When CsRbH2I4 (I422) is calculated with LAK, the calculated band gap is 4.02 eV.